Compound, System, Functional, Remark, "Arrhenius activation energy at 400 °C, relative to the adsorbed state [eV]", log10[k(400 °C)/s⁻¹] for the adsorbed precursor state reacting, log10 of the back-reaction rate constant in s⁻¹ at 400 °C, "lg(r_f / s⁻¹) per site, reverse reaction excluded, T = 400 °C"
"dried a-SiO2 with strained, exposed Si sites and 1.4 free OH/nm²", "reaction MoCl5 → MoCl4* + Cl* at a full inhibitor layer of (dimethylamino)trimethylsilane (bound by SiMe3(NMe2) → SiC3H9* + C2H6N*; 0.7 per nm²), cell footprint 1.45 nm², gas pressure set to 10 Pa", transition-state theory on HSE06-D3(BJ)//r2SCAN+rVV10, not checked against measurements; one patch of a glass that a learned potential made; the slab has a lower form; with estimated vibrations, 1.04, 3.9, 0.5, -2.2